DFT results

wurtzite AlN in P6$_{3}$mc, complex formed by a hafnium atom occupying an aluminum lattice site and a hafnium atom occupying an aluminum lattice site, charge -1, spin 1/2, about Cs symmetry, nucleus: Al with 4 N at 1.83 to 1.91 Å, 3.01 Å from the atom with the most spin | r2SCAN on HSE06 geometries | ²⁷Al C$_{Q}$ -2.65 MHz | site spin magnetisation (Voronoi-cell integration) 0.047 electrons
corundum (Al$_{2}$O$_{3}$), complex formed by an interstitial hydrogen atom and a zirconium atom occupying an aluminum lattice site, charge -2, spin 1, about C3 symmetry, nucleus: Al with 6 O at 1.84 to 1.98 Å, 4.77 Å from the atom with the most spin, mean of 3 alike | PBEsol on HSE06 geometries (remark: not a gapped ground state in this method; the sign means little, as η is near 1) | ²⁷Al C$_{Q}$ 2.18 MHz